Simulation summary

1. SiC (space group P63mc), N on Si's site at the C core of the basal 30° Shockley partial, 4H polytype, Burgers vector 1/3⟨1-100⟩, line along ⟨11-20⟩, glide plane (0001), core structure: glide set, with its core atoms paired along the line, one defect per 12.3 Å of line: HSE06 on r²SCAN geometries (remark: not checked against measurements) lowest-formation-energy charge state in the dislocation core, E<sub>F</sub> at midgap 0.00 e, equilibrium charge state q in the bulk for E<sub>F</sub> = E<sub>VBM</sub> + E<sub>g</sub>/2 1 e, (+1/0) transition level above the bulk valence band maximum for the defect at the dislocation core 0.93 eV, (0/-1) transition level above the bulk valence band maximum for the defect at the dislocation core 2.05 eV, (+1/0) transition level above the bulk valence band maximum for the defect in bulk material 1.83 eV, (0/-1) transition level above the bulk valence band maximum for the defect in bulk material 2.13 eV